Computed values

compound, symmetry, system, functional, remark, result
alpha-quartz SiO2, -, Ag incorporated on the Si sublattice, r2SCAN with HSE06 band edges, an unsure finite-size correction, ZPL (h⁺ capture at q = -2) 4.69 eV; relaxation energy for hole capture in charge state -2 0.88 eV; average phonon energy ⟨ħω⟩ for hole trapping at a defect of charge -2 89 meV; lower bound on the Huang–Rhys factor S for hole capture in charge state -2 9.9; classical activation energy for non-radiative capture of a hole by the defect with charge -2 4.15 eV; free-to-bound emission linewidth at 300 K (hole capture in charge state -2) 0.68 eV
gaseous NH⁺, -, "doublet, cation of: imidogen", ωB97X-D3(BJ), a ground state's spin is unsure, N–H interatomic distance 1.080 Å
Te-doped monoclinic ZrO2 (P21/c) with 3.12% of cation sites substituted, -, "stress-free, one quasi-random Zr31TeO64 cell", DFT (LDA), not checked against measurements, average high-frequency dielectric constant ε_∞ 5.37
gas-phase reaction Ga(iPr)Cl2 → GaHCl2 + propene, -, -, CCSD(T)//PBE0-D3(BJ), the same calculation in ωB97M-V missed its lab check, one-step activation enthalpy at 298 K 194.5 kJ mol⁻¹
"slab model of the tetragonal ZrO2 (101) surface (P42/nmc, free-standing, 8 cation layers)", -, "indexed on a 3.6 × 3.6 × 5.2 Å cell, with 4 H2O taken up on each face per 45 Å² cell", r2SCAN on r2SCAN+rVV10 geometries, not checked against measurements; sensitive to the arrangement of H, magnitude of the vacuum-level step across the film 0.01 eV
the reaction CH2CHCHCHCCH* → CHCHCHCHCCH* + H* on Al-terminated θ-CuAl2(001), -, -, r2SCAN+rVV10//rev-vdW-DF2, the same calculation in rev-vdW-DF2 missed its lab check, "intrinsic activation energy of the surface step, from the adsorbed reactant 1.48 eV; apparent activation barrier, referenced to the gas-phase reactant -2.12 eV"
the reaction PO* → O* + P* on Mo(321), -, -, r2SCAN+rVV10//rev-vdW-DF2, not checked against measurements, Δ_rE for separately adsorbed species -1.58 eV
ZnO, -, "N at an interstitial site, in its lowest form at each charge", DD-r2SCAN, not checked against measurements, (+/0) defect level above the top of the valence band 2.42 eV; linear pressure coefficient of ε(+1/0) − E_VBM -19 meV/GPa; ∂(E_CBM − ε(+1/0))/∂P 34 meV/GPa
SiH2(a) → SiH(a) + H(a) on CoSi(100)-Co/Si, -, -, harmonic transition-state theory on RPBE//rev-vdW-DF2, -, decadic logarithm of the forward rate coefficient in s⁻¹ at 200 °C 11.3; decadic logarithm of the forward rate coefficient in s⁻¹ at 300 °C 11.7; decadic logarithm of the forward rate coefficient in s⁻¹ at 400 °C 11.9; log10 of the reverse reaction rate per site in s⁻¹ at unit coverages and 300 °C 12.8
low-density a-InGaZnO4 (ρ = 4.75 g/cm³), -, "O atom (bonded to 1 In and 2 Ga at 1.84 to 2.24 Å), defect-free, quenched sample 3", HSE06 on r2SCAN geometries, such values missed their lab check; a learned potential made the glass, ¹⁷O C_Q 5.57 MHz
the gas-phase oxidative addition Ru(PhEt) + H2 → RuH2(PhEt), -, PhEt: ethylbenzene, PBE0-D3(BJ)//ωB97X-D3(BJ) (ωB97X-V for some structures), the same calculation in ωB97M-V missed its lab check on transition metals' reaction enthalpies, enthalpy of reaction at 298 K -135.0 kJ mol⁻¹
"Pbcn SnO2 (001) slab model (α-PbO2 prototype, 7 cation layers, no substrate)", -, "indexed on a 4.7 × 5.7 × 5.2 Å cell, bare", r2SCAN+rVV10, not checked against measurements, mean bond distance from surface O to its 2 nearest-neighbor cations 1.98 Å; mean Bader charge q_B of μ_2-O at the surface -1.19 e; mean bond distance from surface O to its 3 nearest-neighbor cations 2.13 Å; mean Bader charge q_B of μ_3-O at the surface -1.26 e
Cu, No. 225, "H–vacancy complex, vacancies in equilibrium, under 1 bar of H2, if no compound forms", DFT-r2SCAN, not checked against measurements, common logarithm of the equilibrium H-to-host atom ratio in solid solution at 100 °C -19.8; common logarithm of the equilibrium H-to-host atom ratio in solid solution at 400 °C -12.1; common logarithm of the equilibrium H-to-host atom ratio in solid solution at 800 °C -8.5
N dangling bond (backed by two Si) near the interface of nitrided SiO2 on Si0.75Ge0.25(110) strained to Si, -, "0.3 Å into the amorphous SiO2 from interface 2, total charge 0, reaction: N• + H2 → N-H + H", DFT-HSE06, "one path at one site in one model; the released atom ends up bonded, not free; the reactants have a lower arrangement; not checked against measurements", "activation energy of the forward reaction 0.55 eV; reaction energy, ΔE -1.06 eV"
"aqueous Al(OH)2(H2O)-NHAl(OH)2(H2O) + H2PO4⁻ reaction (Al–N cleavage, AlN cluster model)", -, "3 further explicit waters, etchant at 1 mol/L, a path on which the metal first binds the new group", ωB97M-V/C-PCM//B3LYP-D4, "this method missed its lab check; the metal has fewer neighbors than in many solids, so may react far more easily than its film; the metal may hold too few waters; ωB97M-V's barriers on metals are below measured ones; forms with a further bridge, which can be much lower, were left out", largest free energy barrier at 25 °C measured from the reactants or any preceding minimum 33.1 kJ mol⁻¹; log10(k_Eyring/s⁻¹) per bond at 25 °C with 1 mol/L etchant 7.0
"freestanding (010)-oriented HfO2 thin film 6 cation layers thick, cut from the ferroelectric orthorhombic Pca2_1 phase", -, "polar axis c, with 1 × (O replaced by 2 F) on each face per 26 Å² cell", LDA on r2SCAN+rVV10 geometries, not checked against measurements, "γ_surf (mean of both faces, relative to the crystal and free HF and H2O at 0 K) 0.5 J/m^2; E_form referenced to monoclinic P21/c bulk and free molecular HF and H2O at 0 K 188.1 meV per cation; bulk energy difference ΔE, parent phase minus monoclinic (P21/c) phase 48.6 meV per cation; E_sub per substitution of 2 F for one O on the pristine slab, using HF and producing H2O (negative when energetically favoured) -2.664 eV; magnitude of the vacuum-level step across the film 0.01 eV"